one boron atom introduced into the amorphous Ti37Al27C36 structure, in one cell, at the most stable site, with nearby atoms C 1.55, C 1.63, Ti 2.19, Al 2.32, Al 2.33, Ti 2.33, Ti 2.48 Å away by r2SCAN meta-GGA (remark: a learned potential made the glass) -> q_Bader(B) 0.22 e, partial atomic volume Ω_B (rough estimate) -0.8 Å^3, maximum host-atom displacement d_max (found for titanium) 1.06 Å
hexagonal tantalum disilicide in P6_222, B interstitial migration, at the highest-energy saddle point for 3D diffusion, B coordinated by 1 Si and 1 Ta by r2SCAN meta-GGA -> B Bader charge -1.42 e, boron atomic volume V from Bader partitioning 10.8 Å^3
excess B atom in non-crystalline NbN, initially placed in the largest voids and relaxed, averaged over sites by r2SCAN meta-GGA (remark: a learned potential made the glass) -> B Bader charge at the local minimum 0.74 e, V_Bader(B) at the energy minimum 6.3 Å^3, magnetic moment of B at rest 0 μ_B, minimum interatomic distance to B at its resting site 1.47 Å